Simulation summary

We ran MACE-MPA-0 (machine-learned potential) on Ba₂ScAl₃O₈ in P3 and found that its lowest optical phonon frequency at Γ (imaginary shown as negative) is -39.23 cm⁻¹.
We ran PET-OMat-S (machine-learned potential) on MgAu₅Sn in P4/mmm and found that its lowest optical phonon frequency at Γ (imaginary shown as negative) is 42.78 cm⁻¹.
When BeCd3SeTe3 in Amm2 is calculated with r2SCAN, the lowest optical phonon frequency at Γ (imaginary shown as negative) is 32.86 cm⁻¹.
When Au₇Mn₂ in P3̄1m is calculated with PBEsol (remark: not the ground state), the lowest optical phonon frequency at Γ (imaginary shown as negative) is 53.85 cm⁻¹.